ordered CdSe0.2Te0.8(11-20) surface (R3m), 4.6 Å thick film; SevenNet-0 (machine-learned potential); γ_surf 0.1 J/m^2
ZrTa2C3(001) surface (Immm), 4.8 Å thick film; PET-OMAD-S (machine-learned potential); γ_surf 4.2 J/m^2